Computed values

Q: What does DFT-PBEsol give for orthorhombic AlB4Sb5 (Imm2)?
A: The formation energy is 0.37 eV/atom.

Q: What does PET-OMat-S (machine-learned potential) give for orthorhombic La2Pd (Pnma)?
A: The formation energy is -0.54 eV/atom.

Task: estimate the DFT-r2SCAN result for rhombohedral Mg4Pd3Cu (R-3m).
Answer: elastic constant C33 174.2 GPa, elastic constant C44 27.23 GPa, Poisson's ratio (Hill average) 0.355, longitudinal speed of sound in a polycrystal 4.641 km/s, transverse speed of sound in a polycrystal 2.203 km/s and elastic Debye temperature 295.1 K

Q: What does DFT-HSE06 give for orthorhombic LuFeGe2 (Cmcm) ((001) biaxial strain, ε = -4.5%)?
A: The calculated band gap is 0.00 eV.

Q: What does DD-RSH-CAM give for orthorhombic ordered Mg0.5Zn0.5Te (Pmn2_1) (ε_[100] = +1%, uniaxial)?
A: The calculated band gap is 2.84 eV.

Task: estimate the DFT-r2SCAN result for monoclinic Ni3AgSb2Bi (Cm).
Answer: lattice constant a 12.50 Å, lattice constant b 4.108 Å, lattice constant c 5.042 Å, density 9.595 g/cm³, mean distance to the nearest neighbour 2.553 Å and β of the conventional cell 100.1 °

Q: What does DFT-PBEsol give for tetragonal Sc4FeAl3 (P4/mmm) ((001) biaxial strain, ε = +0.8%)?
A: The volume is 17.8 Å³/atom.

Q: What does DFT-r2SCAN give for monoclinic Au3BiS4 (C2/m)?
A: The volume is 21.7 Å³/atom.